First-principles data

At the r²SCAN level, TiPtSr2O6 [P21/c, No. 14] (at 600 K) shows a lattice thermal conductivity of 2.2 W/(m·K), a phonon thermal conductivity of the isotopically pure crystal of 2.2 W/(m·K), a lattice thermal conductivity at a grain size of 100 nm of 2.0 W/(m·K), a lattice component of thermal diffusivity of 0.68 mm²/s, a C_V per unit volume of 3.21 MJ/(m³ K) and a C_v-weighted anharmonic phonon linewidth as % of frequency of 6.6.

At the r²SCAN level, GeAs2O7 [P-1, No. 2] (at 300 K) shows a phononic part of the thermal conductivity for heat flow along the crystallographic a axis of 9.7 W/(m·K), a κ_lat (b axis) of 6.5 W/(m·K) and a κ_L along c of 5.5 W/(m·K).